ScYSe$_{3}$ [P2$_{1}$/m] | PBEsol | formation energy from the elements: -1.76 eV per atom
CdHg2ZnTe4 [P-4m2] | GW (G₀W₀@HSE06) | computed energy band gap: 0.91 eV